First-principles data

At the Quantum ESPRESSO (PBE) level, 9 µm of 3C-BN, doped to 2e15 cm⁻³ (remark: an upper limit) shows a log10 of the tunneling current at the breakdown voltage of -20 A/cm².
According to DFT-r2SCAN, MgIr5In2B2 (P4/mbm) has an enthalpy of formation of -0.25 eV atom⁻¹.
At the DFT-r2SCAN level, CaRu3Rh3P4 (P-6m2) shows a magnetic moment of 0.00 μB per atom.
At the VASP (PBEsol with hybrid band edges) level, CuScO2, doped with 10^18 cm⁻³ Ca, grown at 1100 °C with anion share 0 and copper share 1 and 10^−1 bar of hydrogen, annealed at 400 °C (remark: hydrogen from H2 or its compound with the anion, whichever gives it the lower chemical potential) shows a log10 of the p-type carrier density in 1/cm³ of 17.75 and a supersaturation in energy terms of -0.645 eV.
According to DFT-HSE06, CuAuSc2O4 (R-3m) has an enthalpy of formation of -2.43 eV atom⁻¹.
According to DFT-r2SCAN, CeIr2B2 (Fddd) has an enthalpy of formation of -0.83 eV atom⁻¹.
At the r²SCAN+rVV10 level, PtSbS (P2_13) shows an enthalpy of formation of -0.47 eV atom⁻¹.
According to r²SCAN+rVV10, Ta2NbCl7 (I4/mmm) has an energy of exfoliation of 11.9 meV/Å².
According to our DFT code (LDA, charged gate), Br|Ge4Si2|Br at −3% strain with 8×10¹² electrons per cm² has a band gap change due to the Stark effect of 182 meV and a capacitance equivalent thickness of 1.64 nm.
According to DFT-r2SCAN, HfO2: the (−111) surface of monoclinic HfO2 with 2 F, 2 N, 1 O and 1 H added, structure 6333c2 has an E − E_start of -10.23 eV.
According to DFT-r2SCAN, MgPtIn (F-43m) has a magnetic moment of 0.00 μB per atom.
At the DFT-r2SCAN level, interstitial H in Re5Al4Si6 (I4) shows an interstitial hydrogen binding energy of -1.71 eV, a volume occupied by a single inserted H atom of 4.4 Å³ and a ΔM_tot of the cell on adding one H atom of 0.00 Bohr magnetons.
According to r²SCAN+rVV10, Li3TaS4 (I-42m) has a magnetic moment of 0.00 μB per atom.
At the r²SCAN+rVV10 level, ZrPt (Pmma) shows an enthalpy of formation of -1.04 eV atom⁻¹. When ZrPt (Cmcm) is measured, the formation enthalpy is -190 kJ/mol.
According to our DFT code (r²SCAN), Li-doped (10^18 cm⁻³) ZnSe alloyed with 20% MgSe and grown at 1000 °C with an anion share of 1 has a log10 of the p-type carrier density in 1/cm³ of 17.62, a log₁₀ of the solubility C_sol in cm⁻³ of 20.66 and a supersaturation in energy terms of -1.02 eV.
At the PBEsol against the same structure level, BaNiP (Pnma) (compare: structure) shows a PBEsol total energy minus that of the lower structure in the attempt's report of 60 meV per atom.
At the DFT-PBEsol level, Ca3Mg4Si4 (Immm) shows a ρ of 2.32 g/cm³ and a N(EF) of 0.15 per eV per atom.
According to rev-vdW-DF2, SnI2 (R-3m) has a magnetic moment of 0.00 μB per atom.
According to DFT-r2SCAN, the (100) surface of Rh2O3 (Pbcn) has an ionization potential (IP) of 4.82 eV.
At the DFT-PBEsol level, the GaInP2-on-Ga4PAs3 stack (Ga4PAs3 strain +2.1%, cation-first sequence) shows an absolute value of the barrier strain of 1.13 %.
According to DFT-r2SCAN, TaNbMo(111) surface (Fmm2) has a γ_surf of 2.92 J/m^2.
According to DFT-r2SCAN, interstitial H in LaPd (Pnma) has an interstitial hydrogen binding energy of 0.52 eV, a volume occupied by a single inserted H atom of 3.2 Å³ and a ΔM_tot of the cell on adding one H atom of 0.00 Bohr magnetons.
At the DFT-r2SCAN level, CuMoO4-III shows a magnetic moment of 0.00 μB per atom.
At the DFT-r2SCAN level, NaZnGaF6 (Pc) shows an enthalpy of formation of -2.83 eV atom⁻¹.